First-principles data

scalar-relativistic r2SCAN gives the Co–Pd pair (neutral atoms, isolated) (lowest-lying state found, taken as positive with the positive pole at Pd) a dipole moment (0.3 Å apart) of 0.37 D, a dipole moment (0.35 Å apart) of 2.46 D, a dipole moment (0.4 Å apart) of 2.67 D, a dipole moment (0.45 Å apart) of 3.08 D, a dipole moment (0.5 Å apart) of 5.37 D and a dipole moment (0.6 Å apart) of 0.42 D. scalar-relativistic r2SCAN predicts that the Ne–Ni pair (neutral atoms, isolated) (lowest-lying state found, taken as positive with the positive pole at Ni) has a dipole moment (0.45 Å apart) of -0.01 D, a dipole moment (0.5 Å apart) of -0.65 D, a dipole moment (0.6 Å apart) of -1.77 D, a dipole moment (0.7 Å apart) of -2.51 D, a dipole moment (0.8 Å apart) of -2.71 D and a dipole moment (0.9 Å apart) of -2.46 D. PBE0-D3(BJ) predicts that gaseous Ir(allyl)(C2H4)2 has a dipole moment of 0.58 D, a HOMO energy of -5.81 eV, a calculated HOMO-LUMO gap of 4.98 eV, a zero-point energy of 473.8 kJ/mol, a standard entropy at 298 K of 405 J/(mol K) and a harmonic wavenumber of the strongest infrared band of 1240 cm-1. scalar-relativistic r2SCAN gives an isolated pair of neutral B and Au atoms (lowest electronic state found, positive if the Au end is positive) a dipole moment (1.1 Å apart) of -0.02 D, a dipole moment (1.2 Å apart) of 0.40 D, a dipole moment (1.3 Å apart) of 0.71 D, a dipole moment (1.4 Å apart) of 0.93 D, a dipole moment (1.5 Å apart) of 1.07 D and a dipole moment (1.6 Å apart) of 1.13 D. PBE0-D3(BJ) predicts that gaseous S(NEt2)2 has a dipole moment of 1.81 D, a HOMO energy of -6.28 eV, a calculated HOMO-LUMO gap of 6.06 eV, a zero-point energy of 734.2 kJ/mol, a standard entropy at 298 K of 506 J/(mol K) and a harmonic wavenumber of the strongest infrared band of 3132 cm-1. PBE0-D3(BJ) gives gaseous Zr(iPr)4 a dipole moment of 0.26 D, a HOMO energy of -6.33 eV, a calculated HOMO-LUMO gap of 5.56 eV, a zero-point energy of 958.2 kJ/mol, a standard entropy at 298 K of 659 J/(mol K) and a harmonic wavenumber of the strongest infrared band of 2996 cm-1. ωB97M-V without VV10//ωB97X-D3(BJ) predicts that gaseous SiCpMe2 (name: (cyclopentadienyl)dimethylsilicon) has a dipole moment of 0.75 D. ωB97M-V without VV10//ωB97X-D3(BJ) gives gaseous RhF2(OH) (name: difluoro(hydroxo)rhodium) a dipole moment of 1.26 D. PBE0-D3(BJ) predicts that gaseous PtI3 has a dipole moment of 0.51 D, a HOMO energy of -7.13 eV, a calculated HOMO-LUMO gap of 1.98 eV, a zero-point energy of 4.4 kJ/mol, a standard entropy at 298 K of 403 J/(mol K) and a harmonic wavenumber of the strongest infrared band of 233 cm-1. ωB97X-D3(BJ) gives gaseous RhH(C2H4)2(acac)(NH2) (acac: acetylacetonate) a dipole moment of 2.47 D. ωB97M-V without VV10//ωB97X-D3(BJ) predicts that gaseous BrF2 (name: bromine difluoride) has a dipole moment of 0.90 D. rev-vdW-DF2 gives gaseous In(C5H15N2Si)3 (C5H15N2Si has SMILES CN(C)[N-][Si](C)(C)C) (from the crystal with space group P-1, 4 formula units per primitive cell) a dipole moment of 2.24 D and a mean In-N bond length of 2.134 Å. ωB97X-D3(BJ) predicts that gaseous Ir(hfac)(CO)2 (hfac: hexafluoroacetylacetonate) has a dipole moment of 0.32 D. ωB97M-V without VV10//ωB97X-D3(BJ) gives gaseous VO(OMe) (name: methoxooxovanadium) a dipole moment of 3.06 D. rev-vdW-DF2 gives gaseous AlCl3 (from the crystal with space group C2/m, 2 formula units per primitive cell) a dipole moment of 0.00 D and a lowest harmonic wavenumber of 140 cm-1. PBE0-D3(BJ) gives gaseous WF5(OMe) a dipole moment of 4.63 D, a HOMO energy of -10.38 eV, a calculated HOMO-LUMO gap of 6.75 eV, a zero-point energy of 142.5 kJ/mol, a standard entropy at 298 K of 423 J/(mol K) and a harmonic wavenumber of the strongest infrared band of 689 cm-1. scalar-relativistic r2SCAN gives the Xe–Bi pair (neutral atoms, isolated) (lowest-lying state found, taken as positive with the positive pole at Bi) a dipole moment (2.6 Å apart) of -2.84 D, a dipole moment (2.8 Å apart) of -1.93 D, a dipole moment (3 Å apart) of -1.52 D, a dipole moment (3.25 Å apart) of -1.06 D, a dipole moment (3.5 Å apart) of -0.71 D and a dipole moment (3.75 Å apart) of -0.45 D. ωB97M-V without VV10//ωB97X-D3(BJ) predicts that gaseous GeF2 (name: difluorogermylene) has a dipole moment of 2.74 D. scalar-relativistic r2SCAN predicts that the H–Cd pair (neutral atoms, isolated) (lowest-lying state found, taken as positive with the positive pole at Cd) has a dipole moment (0.6 Å apart) of -0.33 D, a dipole moment (0.7 Å apart) of -0.48 D, a dipole moment (0.8 Å apart) of -0.62 D, a dipole moment (0.9 Å apart) of -0.69 D, a dipole moment (1 Å apart) of -0.67 D and a dipole moment (1.1 Å apart) of -0.59 D. rev-vdW-DF2 gives gaseous Hf(C11H19NSi)Cl2 (C11H19NSi has SMILES CC(C)(C)[N-][Si](C)(C)c1ccc[cH-]1) (from the crystal with space group P-1, 2 formula units per primitive cell, hypothetical packing copied from the Ti analogue, an ordered model of a disordered crystal) a dipole moment of 3.24 D, a mean Hf-Cl bond length of 2.365 Å, a mean Hf-N bond length of 2.043 Å and a mean Hf-C bond length of 2.478 Å. scalar-relativistic r2SCAN gives the C–I pair (neutral atoms, isolated) (lowest-lying state found, taken as positive with the positive pole at I) (remark: the basis may hold a barely bound electron too tightly) a dipole moment (0.15 Å apart) of -2.52 D. scalar-relativistic r2SCAN predicts that the P–Pt pair (neutral atoms, isolated) (lowest-lying state found, taken as positive with the positive pole at Pt) has a dipole moment (2 Å apart) of 0.47 D. PBE0-D3(BJ) predicts that gaseous ScCl2(NiPr2) has a dipole moment of 4.59 D, a HOMO energy of -6.57 eV, a calculated HOMO-LUMO gap of 4.94 eV, a zero-point energy of 514.4 kJ/mol, a standard entropy at 298 K of 507 J/(mol K) and a harmonic wavenumber of the strongest infrared band of 451 cm-1. ωB97M-V without VV10//ωB97X-D3(BJ) predicts that gaseous B2Br4 (name: diboron tetrabromide) has a dipole moment of 0.00 D and a mean static electronic polarizability of 16.8 Å³.